Computed values

Q: What does DFT (r2SCAN) give for an O atom (bonded to 1 Ga and 2 Zn; 2.48 Å from the defect) at an O vacancy (charge +2; the missing O was bonded to 3 In and 1 Zn; nearest metals Zn at 1.7 Å, In at 2.2 Å, In at 2.3 Å, Ga at 3.1 Å and Ga at 3.3 Å) in amorphous InGaZnO4 (remark: not checked against measurements; a learned potential made the glass; includes a lasting rearrangement of the glass; without the cell's charged background, about 0.2 eV higher per unit of positive charge; with the core hole its sign may differ)?
A: The initial-state oxygen 1s core-electron binding energy minus its mean value in the film without defects is 0.47 eV and the O 1s binding energy shift in the initial-state approximation, relative to the same atom without the defect is 0.10 eV.